| compound | space group | system | theory | remark | result |
|---|---|---|---|---|---|
| 4H-SiC | P63mc, No. 186 | vacancy–Ge defect pair (VC–GeSi), Si_h–C_k site pair, total magnetization 1 μ_B (q = +1) and 0 μ_B (q = 0) | DD-r²SCAN + one-dimensional multiphonon theory with HSE06 coupling | a lower electronic state was found; such values missed their lab check badly, and real capture can be far faster | direct multiphonon hole capture cross-section at room temperature, charge state 0 1.1e-19 cm² |
| GaN | - | Ge–F defect pair (GeGa–FN), net spin moment: 0 μB for charge +3, 1 μB for charge +2 | HISS + one-dimensional multiphonon theory with HSE06 coupling | one charge is never the lowest (negative U); the pair isn't bound at some charges; one vibration describes it poorly; the carrier changes its orbital on the way; from an extrapolated curve; near or past the s-wave limit, so it only shows fast capture; such values missed their lab check badly, and real capture can be far faster | σ_n (direct multiphonon, 300 K, q = +3) 4.2e-12 cm² |
| bixbyite In2O3 | Ia-3, No. 206 | vacancy–Ga defect pair (VIn–GaIn), first In site 6-coordinate by O, mean 2.19 Å, second In site 6-coordinate by O, mean 2.19 Å, spin-only moments 3 μB (charge +2) and 2 μB (charge +1) | DD-r²SCAN + one-dimensional multiphonon theory with HSE06 coupling | the same atoms are lower as another defect; from an extrapolated curve; other routes probably dominate; such values missed their lab check badly, and real capture can be far faster | σ_n (direct multiphonon, 300 K, q = +2) 2.4e-18 cm² |
| diamond cubic Si | Fd-3m | Pt on Si's site next to interstitial C, net spin 1 μB at charge +1 and 0 μB at charge 0, in a metastable form at charge 0 | HSE06 + one-dimensional multiphonon theory | the same atoms are lower as another defect; a lower electronic state was found; other routes probably dominate; such values missed their lab check badly, and real capture can be far faster | direct multiphonon hole capture cross-section at room temperature, charge state 0 1.7e-19 cm²; direct multiphonon hole capture cross-section at 150 K, charge state 0 2.2e-20 cm²; direct multiphonon hole capture cross-section at 450 K, charge state 0 7.1e-19 cm²; nonradiative hole capture coefficient at room temperature, direct multiphonon emission, for a centre initially in charge state 0 2.6e-12 cm³/s; activation energy of the hole capture cross section near 300 K for charge state 0 0.09 eV |
| β-Si3N4 | P63/m | B on Si's site next to O on N's site, on the N site with 3 Si neighbours at a mean 1.74 Å, net spin 1 μB at charge -1 and 0 μB at charge -2, in a metastable form at charge -1 | HSE06 + one-dimensional multiphonon theory | one charge is never the lowest (negative U); the pair isn't bound at some charges; such values missed their lab check badly, and real capture can be far faster | σ_n (direct multiphonon, 300 K, q = -1) 3.6e-17 cm²; σ_n (direct multiphonon, 150 K, q = -1) 6e-18 cm²; σ_n (direct multiphonon, 450 K, q = -1) 7.6e-17 cm²; nonradiative electron capture coefficient at room temperature, direct multiphonon emission, for a center initially in charge state -1 5e-10 cm³/s; thermal activation energy of σ_n near 300 K, electron capture at q = -1 0.05 eV |
| baddeleyite-type HfO2 | - | vacancy–Si defect pair (VO–SiHf), O site type: 3 × Hf at mean 2.08 Å, spin polarization 1 μB at q = +1 and 0 μB at q = 0, metastable minimum used for q = +1 | HSE06 + one-dimensional multiphonon theory | one charge is never the lowest (negative U); the host also self-traps holes; depends on where the coupling is taken; such values missed their lab check badly, and real capture can be far faster | direct multiphonon hole capture cross-section at room temperature, charge state 0 4.2e-23 cm²; direct multiphonon hole capture cross-section at 150 K, charge state 0 3.3e-24 cm²; direct multiphonon hole capture cross-section at 450 K, charge state 0 5.5e-22 cm²; nonradiative hole capture coefficient at room temperature, direct multiphonon emission, for a centre initially in charge state 0 2.8e-16 cm³/s; activation energy of the hole capture cross section near 300 K for charge state 0 0.14 eV |
| rutile SnO2 | - | Al-for-Sn substitution (AlSn), net spin moment: 1 μB for charge 0, 0 μB for charge -1 | HISS + one-dimensional multiphonon theory with HSE06 coupling | the carrier changes its orbital on the way; other routes probably dominate; such values missed their lab check badly, and real capture can be far faster | σ_n (direct multiphonon, 300 K, q = 0) 2.7e-22 cm² |
| HfZrO4 | Pc | Sb on Hf's site, net spin 1 μB at charge -4 and 0 μB at charge -5 | r²SCAN + one-dimensional multiphonon theory with HSE06 coupling | one charge is never the lowest (negative U); the same atoms are lower as another defect; an unsure charge correction; the repulsion is overstated; such values missed their lab check badly, and real capture can be far faster | σ_n (direct multiphonon, 300 K, q = -4) 4e-23 cm² |
| AlN | - | Li-for-Al substitution (LiAl), net spin moment: 2 μB for charge 0, 1 μB for charge -1 | r²SCAN + one-dimensional multiphonon theory with HSE06 coupling | the carrier changes its orbital on the way; from an extrapolated curve; such values missed their lab check badly, and real capture can be far faster | direct multiphonon hole capture cross-section at room temperature, charge state -1 2.2e-14 cm² |
| monoclinic ZrO2 | P21/c | Cl on O's site, on the O site with 3 Zr neighbours at a mean 2.09 Å, net spin 1 μB at charge +2 and 0 μB at charge +1 | r²SCAN + one-dimensional multiphonon theory with HSE06 coupling | one charge is never the lowest (negative U); one charge would lose its carrier to a band; the host also self-traps holes; from an extrapolated curve; such values missed their lab check badly, and real capture can be far faster | direct multiphonon hole capture cross-section at room temperature, charge state +1 2.6e-22 cm² |
| monoclinic Ga2O3 | - | vacancy–Zr defect pair (VO–ZrGa), Ga site with 6 O neighbours at a mean 2.00 Å and O site with 3 Ga neighbours at a mean 1.87 Å, magnetic moment 1 μ_B at q = +2 and 0 μ_B at q = +1, metastable configuration at q = +2 | DD-r²SCAN + one-dimensional multiphonon theory with HSE06 coupling | one charge is never the lowest (negative U); the pair isn't bound at some charges; other routes probably dominate; such values missed their lab check badly, and real capture can be far faster | σ_n (direct multiphonon, 300 K, q = +2) 6.4e-18 cm² |
| InGaZnO4 | P2/m, No. 10 | vacancy–Al defect pair (VZn–AlGa), ordered cation arrangement, net magnetization 1 μB (q = -1), 0 μB (q = -2) | DD-r²SCAN + one-dimensional multiphonon theory with HSE06 coupling | one charge is never the lowest (negative U); the carrier changes its orbital on the way; from an extrapolated curve; near or past the s-wave limit, so it only shows fast capture; such values missed their lab check badly, and real capture can be far faster | direct multiphonon hole capture cross-section at room temperature, charge state -2 4.7e-14 cm² |